Calculated properties

gas-phase dissociation Sn(NMe2)4⁺ → Sn(NMe2)3 + NMe2⁺ (rearranged)
functional: ωB97M-V//ωB97X-D3(BJ)
remark: not checked against measurements
dissociation energy at 0 K: 1.11 eV

the gas-phase dissociation TaCl3(OiPr)2⁺ → TaCl3(OiPr)⁺ + OiPr
functional: ωB97M-V//ωB97X-D3(BJ)
remark: not checked against measurements
dissociation energy at 0 K: 1.44 eV

gas-phase dissociation BMe2(Me-amd)⁺ → BMe2⁺ + Me-amd, Me-amd: N,N'-dimethylacetamidinato
functional: ωB97M-V//ωB97X-D3(BJ)
remark: not checked against measurements
dissociation energy at 0 K: 3.35 eV

gas-phase dissociation TeCl(OtBu)⁺ → Te(OtBu)⁺ + Cl
functional: ωB97M-V//ωB97X-D3(BJ)
remark: not checked against measurements
dissociation energy at 0 K: 2.60 eV

the gas-phase dissociation MnCp(CO)(N2)⁻ → MnCp(N2)⁻ (as loosely held pieces) + CO
functional: ωB97M-V//ωB97X-D3(BJ)
remark: not checked against measurements; spin-contaminated; a ground state's spin is unsure
dissociation energy at 0 K: 0.67 eV

the gas-phase dissociation CrCp(CO)2(NO)⁻ → CrCp(CO)2⁻ + NO
functional: ωB97M-V//ωB97X-D3(BJ)
remark: not checked against measurements; the double hybrid and the other functionals disagree; spin-contaminated; a ground state's spin is unsure
dissociation energy at 0 K: 1.95 eV

gas-phase dissociation CoCp(C2Me2)⁺ → Co(C2Me2)⁺ + Cp, C2Me2: 2-butyne
functional: ωB97M-V//ωB97X-D3(BJ)
remark: not checked against measurements
dissociation energy at 0 K: 3.19 eV

gas-phase dissociation Fe(CO)4(PMe3)⁺ → Fe(CO)4⁺ + PMe3
functional: ωB97M-V//ωB97X-D3(BJ)
remark: not checked against measurements; far from the other functionals; the double hybrid and the other functionals disagree; a ground state's spin is unsure
dissociation energy at 0 K: 2.33 eV

gas-phase dissociation ScPhCl2⁺ (rearranged) → ScCl2 + Ph⁺
functional: ωB97M-V//ωB97X-D3(BJ)
remark: not checked against measurements; unsure, as CCSD(T) disagrees
dissociation energy at 0 K: 3.44 eV

gas-phase dissociation YH(OiPr)2⁻ → Y(OiPr)2⁻ + H
functional: ωB97M-V//ωB97X-D3(BJ)
remark: not checked against measurements
dissociation energy at 0 K: 2.67 eV

the gas-phase dissociation P(NEt2)2(OH)⁺ → P(NEt2)2⁺ + OH
functional: ωB97M-V//ωB97X-D3(BJ)
remark: not checked against measurements
dissociation energy at 0 K: 2.33 eV

gas-phase dissociation TeCl(NHtBu)⁻ → Te(NHtBu)⁻ + Cl
functional: ωB97M-V//ωB97X-D3(BJ)
remark: not checked against measurements
dissociation energy at 0 K: 2.66 eV

gas-phase dissociation In(OH)(Me-amd)2⁻ (rearranged) → In(OH)(Me-amd) + Me-amd⁻, Me-amd: N,N'-dimethylacetamidinato
functional: ωB97M-V//ωB97X-D3(BJ)
remark: not checked against measurements
dissociation energy at 0 K: 1.70 eV

gas-phase dissociation NbCl4(OiPr)⁺ → NbCl4⁺ + OiPr
functional: ωB97M-V//ωB97X-D3(BJ)
remark: not checked against measurements; the ion is at best metastable
dissociation energy at 0 K: 1.66 eV

gas-phase dissociation PtMe3(NH2)⁺ → PtMe2(NH2)⁺ + CH3
functional: ωB97M-V//ωB97X-D3(BJ)
remark: not checked against measurements
dissociation energy at 0 K: 1.71 eV

gas-phase dissociation NbCl4(OiPr)⁻ → NbCl4⁻ + OiPr
functional: ωB97M-V//ωB97X-D3(BJ)
remark: not checked against measurements
dissociation energy at 0 K: 3.53 eV